Simulation summary

We ran r2SCAN meta-GGA on the Ga recoil in GaSb [F4̄3m, No. 216] (E_PKA = 15.7 eV, one run, T = 0 K, 144 atoms, CN = 4 (Sb), initial velocity along [-1 -0.72 0.65], 11° off the PKA→bonded neighbor vector, impact parameter b = 0.5 Å to Sb 2.6 Å ahead) (remark: not checked against measurements; the pseudopotentials are a few % off in the closest collision) and found that its maximum potential energy along the trajectory relative to the perfect crystal is 12.80 eV.

We ran RPBE on r²SCAN geometries on the Sb recoil in Sb₂Te₃ (tetradymite, 6 Te neighbours, 140 atoms, 0 K, r2SCAN+rVV10 lattice, kick ~3° from a bond line, directed away from the bonded atom, 3° off the nearest bond, θ = 127° from c, impact parameter 0.2 Å at the Te atom 3.2 Å downstream, one simulation after a 22.6 eV kick) (remark: not checked against measurements) and found that its maximum potential energy along the trajectory relative to the perfect crystal is 12.46 eV.